## amorphous HfO2 with 6.7 OH per nm², (cyclopentadienyl)tris(dimethylamido)hafnium adsorbed on a full inhibitor layer of octylphosphonic acid (bound by OctPO3H2 + OH* → PC8H17O3* + H* + H2O; 5.0 per nm²), 1.19 nm² cell
ωB97M-V//r2SCAN+rVV10 results
remark: not checked against measurements; one patch of a glass that a learned potential made; the reference layer relaxed to a lower form
molecular E$_{ads}$, negative for exothermic adsorption: -0.73 eV